Computed values

With r2SCAN+rVV10, we obtain for the reaction Zr(NMe2)4 → Zr(NMe2)3* + NMe2* (dissociative adsorption) on clean monoclinic ZrO2(-111) (1.33 nm² supercell) (remark: other bonds change too; the saddle covers only a later part of the step) a change in the supercell dipole moment along the outward surface normal from the pre-reaction surface to the TS of 0.38 e Å.
With optB86b-vdW, we obtain for a 5-layer stack of BN in Ab Bc Ab Ba Cb stacking (sites labeled bottom to top, uppercase for anions and lowercase for cations) (remark: not checked against measurements; this method probably binds layers somewhat too strongly) an areal binding energy per interlayer interface of 25.48 meV/Å².
Calculations on polar orthorhombic (Pca21) Hf0.5Zr0.5O2 with Lu on 6.25% of the cation sites and compensating vacancies on 1.56% of the O sites ((001) film at 0% biaxial strain, one quasi-random Hf15Zr15Lu2O63 cell, uniform polarization reversal with oxygen crossing the cation planes, through Pbcm) with DFT-PBEsol (remark: not checked against measurements) yield an energy barrier to polarisation reversal, ΔEb of 156.0 meV per formula unit, an energy of the polarization-reversed state with respect to the starting state, for a fixed dopant arrangement of 2.8 meV per formula unit and a switched charge density along c divided by two (Ps) of 66.4 μC/cm2.
With PBEsol ΔSCF on r2SCAN+rVV10 geometries, we obtain for an F atom (in C4F5; bonded to C; F-C 1.35 Å) of reacted hexafluorobutadiene (split into C4F5 (on Si) and F (on Si)) on Si(100)-(2×1) with two F atoms per dimer, one at each end (adsorption density 0.85 nm⁻²) (remark: not checked against measurements; other products may be lower) a F 1s chemical shift referenced to F bonded to C in gas-phase C4F6 (F–C 1.35 Å) of -0.91 eV.
Calculations on a single Al adatom on the Os(0001) surface with r2SCAN+rVV10 yield a minimum adatom–Os distance in the ground-state adsorption geometry of 2.49 Å, a height above the topmost atom of the clean surface at the most stable adsorption site of 1.87 Å, a q_Bader at the most stable adsorption site of 1.35 e, a Hirshfeld spin moment (absolute value) of the adsorbed atom at its global-minimum adsorption site of 0.00 μB and a ΔE_hcp-fcc of -0.208 eV.
Calculations on the reaction O-Ti(NMe2)3* → O-TiH(NMe2)2* + MeN=CH2 (β-hydride elimination; following O-H* + Ti(NMe2)4 → O-Ti(NMe2)3* + HNMe2; the grafted Ti is bonded to one O of the surface) on hydroxylated anatase TiO2(001), with 4.7 terminal OH per nm² (1.28 nm² cell) with r2SCAN+rVV10 (remark: the starting surface has a lower form) yield a d(Ti-H) of the new bond, product of 1.73 Å.
Calculations on Ga-site Mg next to Ga-site Si in wurtzite GaN (charge 0, C1 symmetry, local vibrational mode: the 6th highest of 9, mostly of atoms other than the defect's Si, in a phonon gap) with DFT-r2SCAN (remark: its lab check passed, but had no case like this) yield a harmonic frequency ω of 514 cm⁻¹.
Calculations on the reaction in water in which H2O2, acting with the F⁻ anion, oxidizes the Si–Ge bond of SiH(OH)2-GeH3 (a molecular model of SiGe) (+3 explicit H2O, [preassociated etchant] = 1 M, stepwise oxidation) with PBE0-D3(BJ)/SMD//B3LYP-D4 (remark: this method missed its lab check; ωB97M-V's barriers for Ge and SiGe are far above those from measured etch rates) yield a Gibbs free energy barrier at 25 °C (largest rise from the reactants or any preceding minimum) of 48.6 kJ mol⁻¹ and a log10 of the per-bond transition state theory rate in s⁻¹ at 25 °C with 1 M preformed etchant complex of 4.3.
Calculations on an O atom (neighbours Zn at 1.94 Å (which has 4 O), Ga at 1.98 Å (6 O), Zn at 2.07 Å (5 O), Ga at 2.11 Å (5 O); 2.52 Å from the defect) at interstitial H (charge -1; as H on metal; nearest metals Ga at 1.6 Å, Zn at 2.1 Å, Ga at 2.9 Å, Zn at 3.0 Å and Zn at 3.3 Å) in amorphous Ga-Zn oxide (Ga:Zn = 1:1) with LAK on r2SCAN geometries (remark: such values missed their lab check; a learned potential made the glass; usually not the lowest form at this charge) yield a ¹⁷O quadrupole coupling constant (C_Q) of 2.45 MHz and an EFG asymmetry parameter η of 0.37.
Calculations on Si on the C site next to a H interstitial in 4H-SiC (lowest formation energy configuration for each q) with DFT-r2SCAN (remark: not checked against measurements) yield a (+1/-1) CTL above the VBM of 1.45 eV, a pressure dependence of the (+1/-1) level above EV, d(ET − EV)/dP of 7 meV/GPa and a pressure coefficient of the (+1/-1) transition level relative to the conduction band, as depth below the CBM of -5 meV/GPa.
Calculations on Si-site Zn in zinc blende Si0.5Ge0.5 (an ordered alloy, charge 0, spin 1, about C3v symmetry, nucleus: Ge with 3 Si at 2.37 to 2.40 Å and 1 Zn at 2.46 Å, with the most spin, mean of 3 alike) with r2SCAN on HSE06 geometries (remark: probably depends on the cell's size) yield an integrated spin magnetization in the atom's Voronoi volume of 0.132 electrons.
Calculations on the reaction Sb(CH3)3(g) → Sb(CH3)2* + CH3* (dissociative adsorption; Sb(CH3)2 goes to the As atom and CH3 to the Ga atom) at two bonded surface atoms (bare Ga and bare As) on clean GaAs(110) (1.35 nm² cell) with RPBE//r2SCAN+rVV10 (remark: not checked against measurements) yield an adsorption energy of the reactant before it reacts (negative values mean binding) of -0.13 eV and an energy change on going from the separated reactants to the product of -0.13 eV.
With HSE06 on r2SCAN geometries, we obtain for an In atom (neighbours O at 2.04, 2.06, 2.10, 2.11 and 2.31 Å; nearest metal Zn at 2.94 Å; 7.41 Å from the defect) at an O vacancy holding one H (charge 0; as H on metal; the missing O was bonded to 2 In and 2 Zn; nearest metals Zn at 1.7 Å, Zn at 1.8 Å, Ga at 2.7 Å, In at 2.7 Å and Ga at 3.3 Å) in InGaZnO4 (amorphous, quench rate = 270 K/ps) (remark: a learned potential made the glass; it may ionize in a larger cell; this form is never the stable one in HSE06) a spin-up minus spin-down s-electron count in the atomic PAW sphere of 0.002 electrons, a p-projected spin density integrated over the atomic PAW sphere of 0.001 electrons and a local d spin magnetization in the PAW sphere of 0.000 electrons.
Calculations on the gas-phase proton-transfer reaction MoCl3F + HF → MoCl2F2 + HCl with ωB97X-D3(BJ) yield a molar reaction entropy ΔrS at T = 298 K and p = 1 bar of 8.5 J/(mol K) and a change in zero-point energy on reaction of -4.7 kJ mol⁻¹.
With HSE06 on r2SCAN geometries, we obtain for an O atom (bonded to 3 In and 1 Ga; 3.92 Å from the defect) at an O vacancy with one H 4.1 Å away (charge -1; as H on metal; the missing O was bonded to 3 In and 1 Ga; the metals nearest to the vacant site are In at 1.6 Å, In at 1.7 Å, In at 2.5 Å, In at 3.3 Å and In at 3.4 Å) in amorphous indium gallium zinc oxide with an atomic ratio of In:Ga:Zn = 4:1:1 (remark: such values missed their lab check; a learned potential made the glass; it may ionize in a larger cell; metals trap two of the electrons, and in HSE06 such forms are almost never as stable as charge +1) a ¹⁷O quadrupole coupling constant (C_Q) of 4.09 MHz.
Calculations on Y-site Re in beta-YF3 with DFT-HSE06 (remark: this charge state isn't settled) yield a dNN(Re–F) at q = +4 of 1.87 Å, an off-centre displacement of the Re atom at charge +4 of 0.14 Å, a dNN(Re–F) at q = +3 of 1.89 Å, an off-centre displacement of the Re atom at charge +3 of 0.35 Å, a dNN(Re–F) at q = +2 of 1.96 Å and an off-centre displacement of the Re atom at charge +2 of 0.18 Å.
With DD-PBE0 on HSE06 geometries, we obtain for O-site N next to Al-site Si in alpha-Al2O3 (q = +1, S = 1/2, approximately C1 symmetry) a total aluminum spin population of 0.02 electrons, a total nitrogen spin population of 0.83 electrons, a total oxygen spin population of 0.15 electrons and a total silicon spin population of 0.00 electrons.
With DFT-r2SCAN, we obtain for V_Al near the interface of coherently strained Al0.25Ga0.75N on GaN(0001) (interface 2: N-polar GaN(000-1) in contact with Al0.25Ga0.75N, site 1.0 Å into Al0.25Ga0.75N with 4 N neighbours) (remark: one site in one model; a metastable level in HSE06; the defect moves or rebonds away from this site; the same calculation in HSE06 missed its lab check) a thermodynamic charge-state transition energy (+3/+2) from the valence band top of GaN of 0.37 eV.
Calculations on gaseous CoCl (name: cobalt monochloride) with binary-encounter-Bethe (BEB) theory on G0W0 levels//ωB97X-D3(BJ) (remark: not checked against measurements) yield a maximum total electron ionization cross section σ_max of 7.60 Å² and a peak position of the electron-impact ionization cross section of 92 eV.
Calculations on γ-InSe (R3m) doped with Br on 3.12% of the Se sites (5.3×10²⁰ cm⁻³) (layered bulk, ordered neutral dopant array, 3m site with 3 nearest In in its layer's upper half along z, undoped-host r2SCAN+rVV10 cell, no SOC) with LAK on r2SCAN+rVV10 geometries (remark: the same calculation in HSE06 missed its lab check; another form is close in energy, and other methods may prefer it) yield a calculated shift in band-gap energy when the undoped host is given as many electrons, balanced by a uniform positive background charge of 0.000 eV.
Calculations on the aqueous cleavage of the Si-O bond of SiF-O at a corner of the cube Si8O12, whose other corners bear H (a cluster model of SiO2) by H3PO4 (associative attack at 1 molar etchant, with 3 more water molecules included explicitly) with PBE0-D3(BJ)/SMD//B3LYP-D4 (remark: this method missed its lab check) yield a Gibbs free energy barrier at 25 °C (largest rise from the reactants or any preceding minimum) of 67.1 kJ mol⁻¹ and a log10 of the Eyring rate constant per bond (s⁻¹) at 25 °C and 1 M etchant of 1.0.
Calculations on the etch step (*Ge)2GeCl2 → the surface without it + GeCl2(g) (GeCl2 leaving; once the site has reacted with 1 HCl) on germanium (100) surface in the 2×1 reconstruction with one hydrogen atom at each end of every dimer (1.28 nm² surface cell) with r2SCAN+rVV10 (remark: this method missed its lab check on desorption) yield an energy change on reaction to the separated products of 2.62 eV and a desorption energy of the gas-phase product of 0.62 eV.
With RPBE + harmonic transition-state theory on rescaled r2SCAN geometries and vibrations, we obtain for Cl diffusing interstitially in RhSi (rhodium silicide) [Pnma, #62] (parallel to [010], the direction of highest diffusivity, at equilibrium Cl replaces one Si and pushes it off its site) (remark: not checked against measurements; the small cell strains the saddle, raising its energy; the barrier for three-dimensional diffusion is at rougher settings; one hop wasn't confirmed by a DFT saddle, so a barrier may be higher; most of the impurity would be trapped at vacancies, so a measured diffusivity would be lower) a log10 of the diffusion coefficient in m²/s at 100 °C of -20.5, a log10 of the diffusion coefficient in m²/s at 400 °C of -14.2, a log10 of the diffusion coefficient in m²/s at 800 °C of -11.3, an apparent activation energy of the diffusion coefficient at 400 °C of 1.04 eV and a log10 of the diffusion pre-exponential factor D0 (m²/s) at 400 °C of -6.5.
Calculations on the splitting of surface-bound SiH3CH3 into adsorbed SiH2CH3 and one hydrogen adatom on the silicon-terminated (10-12) face of TaSi2 precovered with 7.9 bromine atoms per square nanometer (surface cell area 1.53 nm²) with optB88-vdW//rev-vdW-DF2 (remark: not checked against measurements; the surface itself rearranges; an adsorbed state may be short-lived; the layer rearranges into a higher form than its reference, and a lower one may exist; the layer has a lower arrangement that the search missed; may include a further rebuilding of the surface) yield a reaction energy E_rxn, non-interacting separate adsorbates of 0.36 eV.